Task: estimate the PBEsol + Boltzmann transport with a constant mean free path result for Zr5AgIn3 intermetallic [P63/mcm, no. 193] (r2SCAN structure) (remark: the same calculation in r2SCAN missed its lab check; so anisotropic that a polycrystal's value can lie far from the mean).
Answer: single-band carrier concentration at 295 K from the absolute value of the mean R_H 3.42 ×10²² cm⁻³ and 295 K Hall mobility per nm of MFP 1.03 cm² V⁻¹ s⁻¹

Q: What does r2SCAN + Boltzmann transport with a constant mean free path give for the platinum thallium arsenide Pt5TlAs [P4/mmm, no. 123] (r2SCAN structure) (remark: this method missed its lab check; the bands' parts of the mean Hall coefficient nearly cancel, so unequal scattering could change even its sign)?
A: The single-band carrier concentration at 295 K from the absolute value of the mean R_H is 1.09 ×10²² cm⁻³ and the 295 K Hall mobility per nm of MFP is 1.53 cm² V⁻¹ s⁻¹.

Q: What does r2SCAN + Boltzmann transport with a constant mean free path give for the scandium nickel silicide Sc3NiSi3 [C2/m, no. 12] (r2SCAN structure, axes b < a < c) (remark: this method missed its lab check)?
A: The single-band carrier concentration at 295 K from the absolute value of the mean R_H is 1.57 ×10²² cm⁻³ and the 295 K Hall mobility per nm of MFP is 1.62 cm² V⁻¹ s⁻¹.

Task: estimate the r2SCAN + SOC + Boltzmann transport with a constant mean free path result for the indium tantalum sulfide InTaS2 [P-6m2, no. 187] (r2SCAN structure) (remark: the same calculation in r2SCAN missed its lab check; so anisotropic that a polycrystal's value can lie far from the mean).
Answer: single-band carrier concentration at 295 K from the absolute value of the mean R_H 1.59 ×10²² cm⁻³ and 295 K Hall mobility per nm of MFP 1.82 cm² V⁻¹ s⁻¹

Q: What does r2SCAN + Boltzmann transport with a constant mean free path give for the hafnium aluminum carbide Hf3Al3C5 [P63/mmc, no. 194] (r2SCAN structure) (remark: this method missed its lab check; so anisotropic that a polycrystal's value can lie far from the mean; numerically unsure, as it hardly conducts in one direction)?
A: The single-band carrier concentration at 295 K from the absolute value of the mean R_H is 1.26 ×10²² cm⁻³.

Q: What does r2SCAN + Boltzmann transport with a constant mean free path give for the lanthanum iridium boride LaIr4B4 [P42/n, no. 86] (r2SCAN structure) (remark: this method missed its lab check; so anisotropic that a polycrystal's value can lie far from the mean)?
A: The single-band carrier concentration at 295 K from the absolute value of the mean R_H is 0.703 ×10²² cm⁻³ and the 295 K Hall mobility per nm of MFP is 2.98 cm² V⁻¹ s⁻¹.

Task: estimate the LAK + Boltzmann transport with a constant mean free path result for Ca3Au4 intermetallic [R-3, no. 148] (r2SCAN structure) (remark: the same calculation in r2SCAN missed its lab check).
Answer: single-band carrier concentration at 295 K from the absolute value of the mean R_H 1.90 ×10²² cm⁻³ and 295 K Hall mobility per nm of MFP 1.45 cm² V⁻¹ s⁻¹

Task: estimate the HSE06 + Boltzmann transport with a constant mean free path result for L12 scandium trialuminide (r2SCAN structure) (remark: the same calculation in r2SCAN missed its lab check).
Answer: single-band carrier concentration at 295 K from the absolute value of the mean R_H 20.8 ×10²² cm⁻³ and 295 K Hall mobility per nm of MFP 0.226 cm² V⁻¹ s⁻¹

Q: What does r2SCAN + SOC + Boltzmann transport with a constant mean free path give for the zirconium copper silicide Zr3Cu4Si2 [P-62m, no. 189] (r2SCAN structure) (remark: the same calculation in r2SCAN missed its lab check)?
A: The single-band carrier concentration at 295 K from the absolute value of the mean R_H is 0.917 ×10²² cm⁻³ and the 295 K Hall mobility per nm of MFP is 2.18 cm² V⁻¹ s⁻¹.

Q: What does PBEsol + Boltzmann transport with a constant mean free path give for the lanthanum platinum boride LaPt2B [P6222, no. 180] (r2SCAN structure) (remark: the same calculation in r2SCAN missed its lab check)?
A: The single-band carrier concentration at 295 K from the absolute value of the mean R_H is 0.975 ×10²² cm⁻³ and the 295 K Hall mobility per nm of MFP is 2.19 cm² V⁻¹ s⁻¹.

Q: What does PBEsol + Boltzmann transport with a constant mean free path give for ScPtGa intermetallic [Pnma, no. 62] (r2SCAN structure, axes b < a < c) (remark: the same calculation in r2SCAN missed its lab check; so anisotropic that a polycrystal's value can lie far from the mean)?
A: The single-band carrier concentration at 295 K from the absolute value of the mean R_H is 8.29 ×10²² cm⁻³ and the 295 K Hall mobility per nm of MFP is 0.564 cm² V⁻¹ s⁻¹.

Q: What does PBEsol + Boltzmann transport with a constant mean free path give for the scandium germanide Sc5Ge3 [P63/mcm, no. 193] (r2SCAN structure) (remark: the same calculation in r2SCAN missed its lab check)?
A: The single-band carrier concentration at 295 K from the absolute value of the mean R_H is 0.840 ×10²² cm⁻³ and the 295 K Hall mobility per nm of MFP is 2.16 cm² V⁻¹ s⁻¹.

Task: estimate the LAK + Boltzmann transport with a constant mean free path result for the titanium gold hydride Ti3AuH3 [Pm-3n, no. 223] (r2SCAN structure) (remark: the same calculation in r2SCAN missed its lab check).
Answer: single-band carrier concentration at 295 K from the absolute value of the mean R_H 1.70 ×10²² cm⁻³ and 295 K Hall mobility per nm of MFP 2.08 cm² V⁻¹ s⁻¹

Q: What does r2SCAN + Boltzmann transport with a constant mean free path give for 1T-Nb2CS2 (r2SCAN structure) (remark: this method missed its lab check; without dispersion, so weakly bound layers or chains may lie too far apart; so anisotropic that a polycrystal's value can lie far from the mean; numerically unsure, as it hardly conducts in one direction)?
A: The single-band carrier concentration at 295 K from the absolute value of the mean R_H is 1.41 ×10²² cm⁻³.

Q: What does r2SCAN + Boltzmann transport with a constant mean free path give for YB6 (yttrium hexaboride) [Pm-3m, no. 221] (r2SCAN structure) (remark: this method missed its lab check)?
A: The single-band carrier concentration at 295 K from the absolute value of the mean R_H is 2.73 ×10²² cm⁻³ and the 295 K Hall mobility per nm of MFP is 1.48 cm² V⁻¹ s⁻¹.

Task: estimate the HSE06 + Boltzmann transport with a constant mean free path result for the hafnium palladium antimonide Hf2PdSb3 [P-4m2, no. 115] (r2SCAN structure) (remark: the same calculation in r2SCAN missed its lab check; so anisotropic that a polycrystal's value can lie far from the mean).
Answer: single-band carrier concentration at 295 K from the absolute value of the mean R_H 1.08 ×10²² cm⁻³ and 295 K Hall mobility per nm of MFP 2.80 cm² V⁻¹ s⁻¹

Q: What does PBEsol + Boltzmann transport with a constant mean free path give for Lu5In3 intermetallic [P63/mcm, no. 193] (r2SCAN structure) (remark: the same calculation in r2SCAN missed its lab check; a lower, magnetic state may exist)?
A: The single-band carrier concentration at 295 K from the absolute value of the mean R_H is 2.00 ×10²² cm⁻³ and the 295 K Hall mobility per nm of MFP is 1.23 cm² V⁻¹ s⁻¹.

Task: estimate the r2SCAN + SOC + Boltzmann transport with a constant mean free path result for NbNiSi [Pnma] (r2SCAN structure, axes b < a < c) (remark: the same calculation in r2SCAN missed its lab check).
Answer: single-band carrier concentration at 295 K from the absolute value of the mean R_H 3.94 ×10²² cm⁻³ and 295 K Hall mobility per nm of MFP 0.873 cm² V⁻¹ s⁻¹

Task: estimate the PBEsol + Boltzmann transport with a constant mean free path result for AgTe3 [Im-3m] (r2SCAN structure) (remark: the same calculation in r2SCAN missed its lab check; without dispersion, so weakly bound layers or chains may lie too far apart; the lattice has imaginary phonons at 295 K in one or more functionals).
Answer: single-band carrier concentration at 295 K from the absolute value of the mean R_H 8.52 ×10²² cm⁻³ and 295 K Hall mobility per nm of MFP 0.632 cm² V⁻¹ s⁻¹

Q: What does r2SCAN + Boltzmann transport with a constant mean free path give for hcp Re [P63/mmc] (r2SCAN structure) (remark: this method missed its lab check; the lattice has imaginary phonons at 295 K in one or more functionals)?
A: The single-band carrier concentration at 295 K from the absolute value of the mean R_H is 12.6 ×10²² cm⁻³ and the 295 K Hall mobility per nm of MFP is 0.821 cm² V⁻¹ s⁻¹.

Task: estimate the r2SCAN + Boltzmann transport with a constant mean free path result for the strontium nickel germanide SrNi2Ge [P63/mmc, no. 194] (r2SCAN structure) (remark: this method missed its lab check; so anisotropic that a polycrystal's value can lie far from the mean).
Answer: single-band carrier concentration at 295 K from the absolute value of the mean R_H 12.6 ×10²² cm⁻³ and 295 K Hall mobility per nm of MFP 0.459 cm² V⁻¹ s⁻¹

Task: estimate the r2SCAN + Boltzmann transport with a constant mean free path result for GeNb3S6 [P63/mcm] (r2SCAN structure) (remark: this method missed its lab check; so anisotropic that a polycrystal's value can lie far from the mean).
Answer: single-band carrier concentration at 295 K from the absolute value of the mean R_H 0.520 ×10²² cm⁻³ and 295 K Hall mobility per nm of MFP 3.43 cm² V⁻¹ s⁻¹

Task: estimate the HSE06 + Boltzmann transport with a constant mean free path result for I (elemental iodine) [Immm, no. 71] (r2SCAN structure, axes a < b < c) (remark: the same calculation in r2SCAN missed its lab check; without dispersion, so weakly bound layers or chains may lie too far apart; the lattice has imaginary phonons at 295 K in one or more functionals; so anisotropic that a polycrystal's value can lie far from the mean; numerically unsure, as it hardly conducts in one direction).
Answer: single-band carrier concentration at 295 K from the absolute value of the mean R_H 1.19 ×10²² cm⁻³

Q: What does PBEsol + Boltzmann transport with a constant mean free path give for AlB2 (aluminium diboride) [P6/mmm, no. 191] (r2SCAN structure) (remark: the same calculation in r2SCAN missed its lab check)?
A: The single-band carrier concentration at 295 K from the absolute value of the mean R_H is 5.01 ×10²² cm⁻³ and the 295 K Hall mobility per nm of MFP is 1.39 cm² V⁻¹ s⁻¹.

Task: estimate the LAK + Boltzmann transport with a constant mean free path result for LiMgAuSn intermetallic [F-43m, no. 216] (r2SCAN structure) (remark: the same calculation in r2SCAN missed its lab check; the lattice has imaginary phonons at 295 K in one or more functionals).
Answer: single-band carrier concentration at 295 K from the absolute value of the mean R_H 2.88 ×10²² cm⁻³ and 295 K Hall mobility per nm of MFP 0.664 cm² V⁻¹ s⁻¹

Q: What does r2SCAN + Boltzmann transport with a constant mean free path give for Y3Ni6Ga2 intermetallic [Im-3m, no. 229] (r2SCAN structure) (remark: this method missed its lab check; the bands' parts of the mean Hall coefficient nearly cancel, so unequal scattering could change even its sign)?
A: The single-band carrier concentration at 295 K from the absolute value of the mean R_H is 34.7 ×10²² cm⁻³ and the 295 K Hall mobility per nm of MFP is 0.0716 cm² V⁻¹ s⁻¹.

Q: What does HSE06 + Boltzmann transport with a constant mean free path give for the titanium palladium germanide TiPdGe [Pnma, no. 62] (r2SCAN structure, axes b < a < c) (remark: the same calculation in r2SCAN missed its lab check; its Fermi surface is small, so slight doping could change this greatly; this method found a gap on its coarse mesh, which may be false)?
A: The single-band carrier concentration at 295 K from the absolute value of the mean R_H is 0.0769 ×10²² cm⁻³ and the 295 K Hall mobility per nm of MFP is 3.40 cm² V⁻¹ s⁻¹.

Q: What does HSE06 + Boltzmann transport with a constant mean free path give for LaCoAl4 [Pmma] (r2SCAN structure, axes b < c < a) (remark: the same calculation in r2SCAN missed its lab check)?
A: The single-band carrier concentration at 295 K from the absolute value of the mean R_H is 0.227 ×10²² cm⁻³ and the 295 K Hall mobility per nm of MFP is 3.50 cm² V⁻¹ s⁻¹.

Task: estimate the r2SCAN + SOC + Boltzmann transport with a constant mean free path result for the bismuth niobium sulfide Bi2Nb3S6 [P63/mcm, no. 193] (r2SCAN structure) (remark: the same calculation in r2SCAN missed its lab check).
Answer: single-band carrier concentration at 295 K from the absolute value of the mean R_H 0.466 ×10²² cm⁻³ and 295 K Hall mobility per nm of MFP 3.38 cm² V⁻¹ s⁻¹

Q: What does LAK + Boltzmann transport with a constant mean free path give for L12 Rh3Nb (r2SCAN structure) (remark: the same calculation in r2SCAN missed its lab check)?
A: The single-band carrier concentration at 295 K from the absolute value of the mean R_H is 6.48 ×10²² cm⁻³ and the 295 K Hall mobility per nm of MFP is 1.01 cm² V⁻¹ s⁻¹.

Task: estimate the r2SCAN + SOC + Boltzmann transport with a constant mean free path result for hexagonal ZrP [P63/mmc] (r2SCAN structure) (remark: the same calculation in r2SCAN missed its lab check).
Answer: single-band carrier concentration at 295 K from the absolute value of the mean R_H 0.584 ×10²² cm⁻³ and 295 K Hall mobility per nm of MFP 4.16 cm² V⁻¹ s⁻¹

Q: What does LAK + Boltzmann transport with a constant mean free path give for Pd2In intermetallic [Pnma, no. 62] (r2SCAN structure, axes b < a < c) (remark: the same calculation in r2SCAN missed its lab check; the mean Hall coefficient's sign depends on the scattering that is assumed; so anisotropic that a polycrystal's value can lie far from the mean)?
A: The single-band carrier concentration at 295 K from the absolute value of the mean R_H is 13.7 ×10²² cm⁻³ and the 295 K Hall mobility per nm of MFP is 0.361 cm² V⁻¹ s⁻¹.